Calculated properties

[MACE-MPA-0+D3(BJ) (machine-learned potential)] Sr₂CuZn₂Sb₃ in No. 194 (remark: without LO-TO splitting): highest optical phonon frequency at Γ = 176 cm^-1
[DFT-PBEsol] HfZrV₆Ge₄ in No. 38: lowest ω_opt(Γ) (< 0 if imaginary) = -52.33 cm^-1
[rVV10] Pt₄TiSSe₉ in No. 156: volume = 22 Å3/atom
[DFT-PBEsol] Al2STe2 in Imm2: E_form = -0.6 eV per atom